Computed values

amorphous SiO2 with 1.4 free OH per nm², reaction Si* + H(Me2amd)(g) → Si(Me2amd)* + H* (on O) (Me2amd = N,N'-dimethylacetamidinate) at a top Si atom (originally bonded to 4 O), 1.45 nm² cell by RPBE//r2SCAN+rVV10 (remark: not checked against measurements; another Si also takes a fifth neighbour, which the equation doesn't show; one patch of a glass that a learned potential made; the site is in a strained three-membered ring; the surface is metastable, as it has a lower form) => reaction energy for uptake of the ligand 0.01 eV
fluorinated α-Al2O3(0001), with 15.3 F per nm², reaction Al(OiPr)2* + F* + iPrOH(g) → Al(OiPr)3* + HF(g) at a top Al atom (originally bonded to 3 O and 3 F), 1.37 nm² cell by HSE06-D3(BJ)//r2SCAN+rVV10 (remark: not checked against measurements; a state may be metastable) => reaction energy for uptake of the ligand 1.50 eV
fluorinated anatase TiO2(101), with 10.3 F per nm², reaction Ti(NMe2)3* + F* + Ga(NMe2)3(g) → Ti(NMe2)4* + GaF(NMe2)2(g) at a top Ti atom (originally bonded to 4 O and 2 F), 1.16 nm² cell by r2SCAN+rVV10 (remark: not checked against measurements; a state may be metastable) => reaction energy for uptake of the ligand 1.17 eV
SnF4(001), reaction Sn(OCH3)3* + F* + Si(CH3)3(OCH3)(g) → Sn(OCH3)4* + SiF(CH3)3(g) at a top Sn atom (originally bonded to 6 F), 1.65 nm^2 surface supercell by rev-vdW-DF2//r2SCAN+rVV10 (remark: not checked against measurements; a state may be metastable) => reaction energy for uptake of the ligand -0.02 eV
CuO (111) surface, no adsorbates, reaction CuCl2(PMe3)* + PMe3(g) → CuCl2(PMe3)2* at a top Cu atom (originally bonded to 3 O), 1.39 nm^2 surface supercell by RPBE//r2SCAN+rVV10 (remark: not checked against measurements; a state is an ion pair, not a neutral adsorbed molecule; a state may be metastable; an electron also moves, which the equation doesn't show; its electronic state is in doubt; r2SCAN+rVV10 distorts this crystal's cell) => reaction energy for uptake of the ligand -0.63 eV
5-coordinated surface site of ScF3 (100), reaction Sc(C2H5)2* + F* + Zn(C2H5)2(g) → Sc(C2H5)3* + ZnF(C2H5)(g) at a top Sc atom (originally bonded to 5 F), 1.62 nm^2 surface supercell by rev-vdW-DF2//r2SCAN+rVV10 (remark: not checked against measurements; includes a rearrangement of the surface) => reaction energy for uptake of the ligand 1.91 eV
α-AlF3(11-20), reaction Al* + F* + SiI4(g) → AlI* + SiFI3(g) at a top Al atom (originally bonded to 5 F), 1.39 nm² cell by r2SCAN+rVV10 (remark: not checked against measurements) => reaction energy for uptake of the ligand -0.21 eV
amorphous-phase HfOF2, reaction Hf* + pyridine(g) → Hf(py)* (py = pyridine) at a top Hf atom (originally bonded to 6 F), 1.39 nm^2 surface supercell by ωB97M-V//r2SCAN+rVV10 (remark: not checked against measurements; a state may be metastable; one site of one small amorphous model) => reaction energy for uptake of the ligand -1.38 eV
β-ZrF4(100) with one added ZrF4 unit, reaction Zr* + F* + Hdmae(g) → Zr(dmae)* + HF(g) (dmae = 2-dimethylaminoethoxide) at the added Zr atom (originally bonded to 6 F), 1.54 nm^2 surface supercell by r2SCAN+rVV10 (remark: not checked against measurements) => reaction energy for uptake of the ligand -1.13 eV
clean β-Ga2O3(010) surface, reaction GaCl3(CO)* + CO(g) → GaCl3(CO)2* at a top Ga atom (originally bonded to 3 O), 1.37 nm^2 surface supercell by ωB97M-V//r2SCAN+rVV10 (remark: not checked against measurements; a state may be metastable; the surface is metastable, as it has a lower form) => reaction energy for uptake of the ligand 0.25 eV
fluorinated monoclinic ZrO2(-111), with 18.0 F per nm², reaction Zr(Me2amd)2* + F* + H(Me2amd)(g) → Zr(Me2amd)3* + HF(g) (Me2amd = N,N'-dimethylacetamidinate) at a top Zr atom (originally bonded to 6 F; already out on the surface, 6.4 Å from its lattice site), in a rebuilt form of the surface, 1.33 nm² cell by RPBE//r2SCAN+rVV10 (remark: not checked against measurements; includes a rearrangement of the surface; the surface has many rebuilt forms, and lower ones may exist; the surface is metastable, as it has a lower form) => reaction energy for uptake of the ligand 2.04 eV
Cu2O (111) surface, no adsorbates, reaction CuCl(py)* + pyridine(g) → CuCl(py)2* (py = pyridine) at a top Cu atom (originally bonded to 1 O), 1.24 nm^2 surface supercell by rev-vdW-DF2//r2SCAN+rVV10 (remark: not checked against measurements; another spin state is close in energy; crowded by its periodic images; its electronic state is in doubt) => reaction energy for uptake of the ligand -1.00 eV
chlorinated m-HfO2(-111), Cl areal density 9.2 × 10¹⁴ cm⁻², reaction Hf(tfac)3* + Cl* + Htfac(g) → Hf(tfac)4* + HCl(g) (tfac = trifluoroacetylacetonate) at a top Hf atom (originally bonded to 4 O and 3 Cl), 1.31 nm^2 surface supercell by r2SCAN+rVV10 (remark: not checked against measurements; crowded by its periodic images; includes the strain of a crowded layer; may include a rearrangement of the surface) => reaction energy for uptake of the ligand 0.31 eV
CoO (100) surface, no adsorbates, reaction Co(CF3COO)* + CF3COOH(g) → Co(CF3COO)2* + H* (on O) at a top Co atom (originally bonded to 5 O), 1.42 nm^2 surface supercell by HSE06-D3(BJ)//r2SCAN+rVV10 (remark: not checked against measurements; includes a rearrangement of the surface) => reaction energy for uptake of the ligand -1.09 eV
5-coordinated surface site of GaF3 (01-12), reaction Ga* + N2H4(g) → Ga(N2H4)* at a top Ga atom (originally bonded to 5 F), 2.01 nm^2 surface supercell by r2SCAN+rVV10 (remark: not checked against measurements) => reaction energy for uptake of the ligand -2.63 eV
GaN(0001) with 3 F per 4 outermost Ga atoms, reaction Ga(OCH3)* + F* + Si(CH3)3(OCH3)(g) → Ga(OCH3)2* + SiF(CH3)3(g) at a top Ga atom (originally bonded to 3 N and 3 F), 1.40 nm^2 surface supercell by r2SCAN+rVV10 (remark: not checked against measurements; the polar slab has an unscreened field) => reaction energy for uptake of the ligand -0.70 eV
HfF4(-111), reaction Hf(OCH3)2* + F* + Si(CH3)3(OCH3)(g) → Hf(OCH3)3* + SiF(CH3)3(g) at a top Hf atom (originally bonded to 6 F), 1.78 nm^2 surface supercell by rev-vdW-DF2//r2SCAN+rVV10 (remark: not checked against measurements; a state may be metastable) => reaction energy for uptake of the ligand -0.24 eV
β-PbF2(111) surface, reaction Pb(OCH3)* + F* + Si(CH3)3(OCH3)(g) → Pb(OCH3)2* + SiF(CH3)3(g) at a top Pb atom (originally bonded to 7 F), 1.35 nm^2 surface supercell by ωB97M-V//r2SCAN+rVV10 (remark: not checked against measurements; may include a rearrangement of the surface) => reaction energy for uptake of the ligand 0.14 eV
LaF3(0001), reaction La(CF3COO)2* + F* + CF3COOH(g) → La(CF3COO)3* + HF(g) at a top La atom (originally bonded to 9 F), 1.33 nm^2 surface supercell by RPBE//r2SCAN+rVV10 (remark: not checked against measurements) => reaction energy for uptake of the ligand 0.51 eV
CuCl2(001), reaction Cu* + Cl* + H(Me2amd)(g) → Cu(Me2amd)* + HCl(g) (Me2amd = N,N'-dimethylacetamidinate) at a top Cu atom (originally bonded to 4 Cl), 1.67 nm^2 surface supercell by HSE06-D3(BJ)//r2SCAN+rVV10 (remark: not checked against measurements; a ligand is more a radical than an anion; a lower magnetic state may exist; its electronic state is in doubt) => reaction energy for uptake of the ligand 1.46 eV
bixbyite-structure Y2O3(111) fluorinated to 3.1 F per nm², reaction Y* + F* + Ga(NMe2)3(g) → Y(NMe2)* + GaF(NMe2)2(g) at a top Y atom (originally bonded to 3 O and 3 F), 1.94 nm^2 surface supercell by HSE06-D3(BJ)//r2SCAN+rVV10 (remark: not checked against measurements) => reaction energy for uptake of the ligand 1.20 eV
fluorine-terminated rutile SnO2(110) at 9.3 F nm⁻², reaction Sn(SCH3)* + F* + CH3SH(g) → Sn(SCH3)2* + HF(g) at a top Sn atom (originally bonded to 5 O and 1 F), 1.29 nm^2 surface supercell by HSE06-D3(BJ)//r2SCAN+rVV10 (remark: not checked against measurements; a state may be metastable; a structure isn't fully relaxed; its electronic state is in doubt; sensitive to the slab's thickness) => reaction energy for uptake of the ligand 1.79 eV
CuI(110), reaction Cu(py)* + pyridine(g) → Cu(py)2* (py = pyridine) at a top Cu atom (originally bonded to 3 I), 1.52 nm^2 surface supercell by HSE06-D3(BJ)//r2SCAN+rVV10 (remark: not checked against measurements; a state may be metastable; crowded by its periodic images; includes a rearrangement of the surface) => reaction energy for uptake of the ligand -0.51 eV
bixbyite-structure In2O3(111) fluorinated to 3.4 F per nm², reaction In(OiPr)* + F* + iPrOH(g) → In(OiPr)2* + HF(g) at a top In atom (originally bonded to 3 O and 3 F), 1.78 nm^2 surface supercell by HSE06-D3(BJ)//r2SCAN+rVV10 (remark: not checked against measurements) => reaction energy for uptake of the ligand -0.08 eV